First-principles data

When tetragonal BaSrCaMg (P4mm, no. 99) is calculated with r²SCAN, the shear modulus is 7.5 GPa, the Young's modulus is 19.4 GPa, the Poisson ratio is 0.29, the density is 2.62 g/cm³, the hydrostatic bulk modulus is 15.1 GPa and the universal anisotropy index is 5.7.
When TlSnVBr6 (P312) is calculated with r2SCAN+U+rVV10, the mean spins with what they induce (V) is 2 μB.
When monoclinic Sr3Ga2Sn4 (C2/m, no. 12) is calculated with r²SCAN, the states at the Fermi level per eV per atom of its element (Sr 4d) is 0.085, the states at the Fermi level per eV per atom of its element (Ga 4s) is 0.040, the states at the Fermi level per eV per atom of its element (Ga 4p) is 0.069, the states at the Fermi level per eV per atom of its element (Sn 5s) is 0.014 and the states at the Fermi level per eV per atom of its element (Sn 5p) is 0.11.
When hexagonal CaAu2 (P6_3/mmc, no. 194) is calculated with r²SCAN, the bulk modulus is 68 GPa.
We ran HSE06 on orthorhombic PHF2 (P2_12_12_1, no. 19) and found that its computed least direct gap is 4.34 eV and its computed band gap with spin-orbit coupling is 4.31 eV.
When orthorhombic SrAgZn2Sn (Imm2, no. 44) is calculated with r²SCAN, the states at the Fermi level per eV per atom of its element (Sr 4d) is 0.56, the states at the Fermi level per eV per atom of its element (Ag 4d) is 0.048, the states at the Fermi level per eV per atom of its element (Zn 3d) is 0.007, the states at the Fermi level per eV per atom of its element (Sn 5s) is 0.036 and the states at the Fermi level per eV per atom of its element (Sn 5p) is 0.47.
We ran r²SCAN on orthorhombic YFeC (Imma, no. 74) and found that its colour CIELAB (L*) is 70, its colour CIELAB (a*) is 3, its colour CIELAB (b*) is 0.00 and its colour CIELAB (C*) is 3.
When rhombohedral LaAl3H12 (R-3m, no. 166) is calculated with r2SCAN with spin–orbit coupling, the valence spin splitting is 0.00 meV, the valence spin splitting coefficient α is 0.00 eV Å, the conduction spin splitting is 0.00 meV and the conduction spin splitting coefficient α is 0.00 eV Å.
When cubic In7AlSb8 (F-43m, no. 216) is calculated with r2SCAN+rVV10, the gap slope with pressure is 133 meV/GPa, the computed gap slope with log volume is -6.30 eV and the hydrostatic bulk modulus is 47.4 GPa.
We ran r²SCAN on rhombohedral Sr4HfO6 (R-3c, no. 167) and found that its computed band gap is 4.33 eV.
We ran r2SCAN+rVV10 on triclinic C17H14CuN5S (P-1, no. 2) and found that its elastic constant (C45) is 0.8 GPa, its elastic constant (C46) is 2.6 GPa and its elastic constant (C56) is 0.8 GPa.
We ran r²SCAN on cubic Ru3Sn7 (Im-3m, no. 229) and found that its interband ε2 (0.5 eV) is 57, its interband ε2 (0.75 eV) is 38, its interband ε2 (1 eV) is 35, its interband ε2 (1.25 eV) is 20, its interband ε2 (1.5 eV) is 13 and its interband ε2 (2 eV) is 11.
We ran r²SCAN on Bi2MnS4 (C2/m) and found that its bulk modulus is 34 GPa.
When monoclinic Ca3Dy2UN6 (C2/m, no. 12) is calculated with r²SCAN, the electrons per atom (filled shells, N 2p) is 4.2 and the band centre from the valence band top (filled shells, N 2p) is -1.32 eV.
We ran HSE06 on cubic EuGdRuH6 (F-43m, no. 216) and found that its computed band gap is 0.00 eV.
We ran r²SCAN on orthorhombic NdCoGa (Pnma, no. 62) (remark: 4f moments left out) and found that its log moment slope with log volume is 1.28 and its hydrostatic bulk modulus is 70.1 GPa.
We ran r2SCAN+rVV10 on LiGaBr4 (P21/c) and found that its quadrupole coupling size (Ga) is 9.95 MHz and its highest NQR line (Ga) is 5.70 MHz.
When tetragonal Ti2CrNi (P4/mmm, no. 123) is calculated with r²SCAN, the volume is 13.7 Å³ per atom.
We ran r²SCAN on Y3Mg (P4/mmm) and found that its interband ε2 (3 eV) is 9.5 and its interband ε2 (5 eV) is 3.7.
We ran r2SCAN+U+rVV10 on monoclinic BaSr2MnCl8 (P2/m, no. 10) and found that its magnetisation is 0.16 T.
We ran r2SCAN+U on rhombohedral Ca3Fe2(SeO3)6 (R-3c, no. 167) and found that its energy above hull is 0.0 meV/atom and its density is 4.00 g/cm³.
We ran r2SCAN+rVV10 on monoclinic Ba6SbP2I3 (C2/m, no. 12) and found that its formation energy is -1.69 eV per atom.
We ran r2SCAN+rVV10 on monoclinic Ca3CeTh2P6 (C2/m, no. 12) and found that its field gradient Vzz (Ce) is 4.23 ×10²¹ V/m², its field gradient's asymmetry (Ce) is 0.06, its field gradient Vzz (Th) is 9.53 ×10²¹ V/m², its field gradient's asymmetry (Th) is 0.02, its quadrupole coupling size (Th) is 717 MHz and its highest NQR line (Th) is 215 MHz.
We ran r²SCAN on Sc6AgC4 (Cmcm) and found that its electrons per atom (filled shells, Sc 3d) is 1.7, its electrons per atom (filled shells, Ag 4d) is 9.8, its band centre from the Fermi level (filled shells, Ag 4d) is -5.58 eV, its electrons per atom (filled shells, C 2p) is 3.5 and its band centre from the Fermi level (filled shells, C 2p) is -1.60 eV.